Simulation summary

Within ωB97X-D3(BJ), gaseous IrO2Br⁺ (doublet, cation of: bromodioxoiridium) is found to have an iridium–oxygen distance (centre to ligand) of 1.652 Å, a r(Ir-Br) of 2.265 Å, a bromine–iridium–oxygen angle of 114 degrees and an oxygen–iridium–oxygen angle of 132 degrees.
Within LC-ωPBE-D3(BJ)/SMD//B3LYP-D4, Sn-O bond breaking (Sn-oxo resist model cluster: Sn(OH)3-OSn(OH)2CH3, reagent: HF, solvent: water) (3 extra explicit H2O, [etchant] = 1 M, incoming ligand coordinates to the metal first) (remark: this method missed its lab check; includes the metal's uptake of water; the metal may hold too few waters; forms with a further bridge, which can be much lower, were left out) is found to have a Gibbs free energy of the reactant complex relative to the separated reactants at 25 °C of -14.7 kJ/mol, a free energy of the Sn–F bond-forming transition state TS1 relative to the isolated reactants at 25 °C of -1.5 kJ/mol, a G(first intermediate) − G(separated reactants) at 25 °C (intermediate with the bond intact and a new non-water group on the metal) of -60.9 kJ/mol, a relative Gibbs energy of TS2 (hydrogen transfer, 25 °C, separated reactants as zero) of -32.5 kJ/mol, a ΔG of the second intermediate vs. separated reactants (bond intact, new ligand other than H2O on the metal, 25 °C) of -69.2 kJ/mol and a ΔG of the product complex vs. separated reactants (25 °C) of -38.0 kJ/mol.